DFT results

formula, symmetry, system, method, effective mass of electrons [mₑ]
B5P3As2, #160, biaxially strained by +3% in the (0001) plane, DFT (LDA), 0.35